Calculated properties

| formula | symmetry | system | theory | remark | relaxation volume [Å³] | slope of the formation energy with tensile biaxial strain in the (001) plane [meV/%] | slope of the formation energy with tensile strain under uniaxial stress along [100] [meV/%] |
|---|---|---|---|---|---|---|---|
| θ-TaN | P-6m2 | vanadium (V, which isn't a vacancy) on Ta's site | DFT (PBEsol) | not checked against measurements | -3.8 | 115 | 40 |